{"compound": "BNaO4Ti", "space_group": "I-4, no. 82", "system": "zinc incorporated on the boron sublattice, 1 in 5", "method": "RS-DDH", "remark": "doubtful: the k-mesh, or the interpolation on it, may be too coarse", "calculated largest energy gap near the Fermi level [eV]": 6.020, "calculated gap between the highest occupied and lowest unoccupied levels [eV]": 0.000}
{"compound": "ZnS", "space_group": "P3m1", "method": "SG4", "calculated largest energy gap near the Fermi level [eV]": 2.171, "calculated gap between the highest occupied and lowest unoccupied levels [eV]": 2.171, "expt.": "ZnS (zincblende, F-43m): band gap 3.66 eV (300 K, direct)"}
{"compound": "indium copper hafnium selenide In₂Cu₂Hf₃Se₈", "space_group": "P1̄", "system": "substitutional arsenic on the selenium site (As(Se)) (site 3 of 4), 1 of 16 replaced", "method": "PBEsol", "calculated largest energy gap near the Fermi level [eV]": 0.207, "calculated gap between the highest occupied and lowest unoccupied levels [eV]": 0.000}
{"compound": "β-HfMo2O8", "space_group": "C2/c", "system": "V substituting for Mo, 1 in 8", "method": "HISS", "calculated largest energy gap near the Fermi level [eV]": 3.392, "calculated gap between the highest occupied and lowest unoccupied levels [eV]": 3.392, "net spin magnetisation per cell [μ_B]": 1, "largest single-site spin moment (m_max) [μ_B]": 0.833}